HSE06 run on orthorhombic ordered GeSe0.25Te0.75 [Cmmm, orthorhombic] finished: frequency of the lowest Γ-point optical mode (negative values denote imaginary frequencies) = -120.3 cm^-1